Simulation summary

- film of Au(100) on BaZrO3(100): r2SCAN+rVV10 (remark: this method failed a lab check: work of separation) work per unit area to separate the interface into two free surfaces 1.19 J m-2
- film of MgF2(101) on Te2O5(10-1), lattice match 3: r2SCAN+rVV10 work per unit area to separate the interface into two free surfaces 1.13 J m-2, smallest cross-interface atomic separation 2.00 angstrom, potential step due to the interface dipole -0.374 eV
- P-3m1 MgCl2(0001) on Pm-3m KHgF3(110): r2SCAN+rVV10 work per unit area to separate the interface into two free surfaces 0.191 J m-2, smallest cross-interface atomic separation 2.90 angstrom, potential step due to the interface dipole -0.236 eV
- film of GaSb(110) on SrCaSi(100): r2SCAN+rVV10 work per unit area to separate the interface into two free surfaces 1.21 J m-2, smallest cross-interface atomic separation 2.33 angstrom, potential step due to the interface dipole 2.62 eV
- Ti-terminated Ti2SC(0001) with a Ru(0001) overlayer: r2SCAN+rVV10 reversible work per unit area to separate the interface into two free surfaces 5.29 J m-2, min(W_sep, 2γ_metal) 5.29 J m-2, contact angle 50.8 °, equilibrium interface separation d_eq 2.28 angstrom
- Cmce Ga(111) on R-3m NaScO2(10-14): r2SCAN+rVV10 with HSE06 band edges (remark: this method failed a lab check: a barrier's change between two metals on one substrate) Schottky barrier height for electrons 2.04 eV, Schottky barrier height for holes 3.75 eV
- film of Ir(100) on LaOCl(001): r2SCAN+rVV10 smallest cross-interface atomic separation 2.38 angstrom, potential step due to the interface dipole 1.01 eV
- Ru/ZnS(001) contact: r²SCAN areal energy density of the interface 1.91 J m-2